## Cs3Na3H4F2 (space group Amm2, No. 38)
r2SCAN+D3(BJ)-ATM results
mean electron mass: 1.06 electron masses

## Ca-Mg-Bi compound CaMg5Bi4 (space group P-3m1, No. 164)
DFT (r2SCAN) results
mean electron mass: 0.25 electron masses

## lithium niobium oxide LiNb3O8 (space group C2/c, No. 15)
DFT (r2SCAN) results
mean electron mass: 1.53 electron masses

## Na3La3S3Te2Se (space group Cm, No. 8)
BEEF-vdW results
remark: doubtful
mean electron mass: 0.91 electron masses

## Rb2CaCl2I2 (space group I4/mmm, No. 139)
LMBJ results
mean electron mass: 1.07 electron masses

## Po3TeSe8 (space group P2/m, No. 10)
r2SCAN+D3(BJ) results
mean electron mass: 0.11 electron masses

## InGa3SbAs3 (space group Pm, No. 6)
hybrid DFT (HSE06) results
mean electron mass: 0.05 electron masses

## NaHgSbO4 (space group I-4, No. 82)
hybrid DFT (HSE06) results
remark: doubtful: it relaxed to a cell whose proportions differ from the given one's by over 8%
mean electron mass: 0.42 electron masses

## Cs2MgI2Br2 (space group I4/mmm)
DFT (PBEsol) results
mean electron mass: 0.37 electron masses

## ZrSiC2 (space group P3m1)
DFT (PBEsol) results
remark: doubtful
mean electron mass: 0.24 electron masses

## beryllium mercury sulfide BeHg3S4 (space group P-43m, No. 215)
r2SCAN+SOC results
mean electron mass: 0.12 electron masses

## Rb2CdF4 (space group I4/mmm)
WC results
mean electron mass: 0.52 electron masses

## potassium gold iodide K5AuI4 (space group I4/mmm, No. 139)
DFT (PBEsol) results
mean electron mass: 0.64 electron masses

## sodium silver chloride NaAg4Cl5 (space group I4/mmm, No. 139)
DFT (r2SCAN) results
mean electron mass: 0.31 electron masses

## barium magnesium bismuth bromide BaMgBiBr (space group R-3m, No. 166)
DFT (r2SCAN) results
mean electron mass: 0.22 electron masses

## Cs3La3TeS5 (space group Cm, No. 8)
vdW-DF results
remark: doubtful
mean electron mass: 0.84 electron masses

## hafnium zirconium cobalt arsenide HfZrCo2As2 (space group P-4m2, No. 115)
DFT (PBEsol) results
remark: doubtful
mean electron mass: 0.79 electron masses

## MgCd5S4Te2 (space group Cm)
mBEEF results
mean electron mass: 0.17 electron masses

## YCO3F (space group P-62m, No. 189)
r2SCAN-L results
mean electron mass: 1.90 electron masses

## Ga5AlAs6 (space group C222)
hybrid DFT (HSE06) results
mean electron mass: 0.07 electron masses

## barium magnesium oxide BaMg7O8 (space group P-6m2, No. 187)
DFT (PBEsol) results
mean electron mass: 0.28 electron masses

## calcium zinc cadmium arsenide Ca4ZnCdAs4 (space group Cm, No. 8)
r2SCAN+D3(BJ) results
remark: doubtful
mean electron mass: 0.17 electron masses

## Ba2PI (space group R3m, No. 160)
TASK results
mean electron mass: 0.60 electron masses

## Rb2H2Se (space group C2/c, No. 15)
AM05 results
mean electron mass: 0.75 electron masses

## magnesium beryllium sulfide Mg3BeS4 (space group R-3m, No. 166)
optPBE-vdW results
mean electron mass: 0.38 electron masses

## Y2Se2Te (space group P-3m1, No. 164)
hybrid DFT (HSE06) results
mean electron mass: 0.39 electron masses

## BeAg2I2Br2 (space group Fmm2, No. 42)
GFN1-xTB (tight binding) results
mean electron mass: 0.44 electron masses

## Ca8SeSTe6 (space group Pmm2)
r2SCAN+D3(BJ) results
mean electron mass: 0.53 electron masses

## Ba3In2O5Se (space group P4/mmm, No. 123)
mTASK results
mean electron mass: 0.24 electron masses

## CsHBrI (space group Pm, No. 6)
DFT (r2SCAN) results
mean electron mass: 0.38 electron masses

## Na2AgAsO4 (space group I-4, No. 82)
rev-vdW-DF2 results
mean electron mass: 0.39 electron masses

## BaCaPBr (space group R3m, No. 160)
DFT (r2SCAN) results
mean electron mass: 0.50 electron masses